Calculated properties

1. wurtzite AlN [P63mc], Co on Al's site, charge 0, spin 2, about Cs symmetry, nucleus: Al with 4 N at 1.88 to 1.90 Å, 3.12 Å from the atom with the most spin, mean of 2 alike: HSE06 hybrid DFT (remark: the isotropic part lacks core polarization) isotropic ²⁷Al HFCC 1.28 MHz, ²⁷Al dipolar hyperfine coupling b (A∥ = a_iso + 2b) 0.65 MHz